At the r2SCAN+rVV10 level, the etch step (*Si)SiH2F + HCl(g) → *SiH + SiH2ClF(g) (HCl breaking the last Si-Si back bond) on Si(111) with a full layer of H, one on each top Si atom (1.15 nm² cell) shows an equilibrium length of the newly formed Si-H bond in the optimized product structure of 1.50 Å.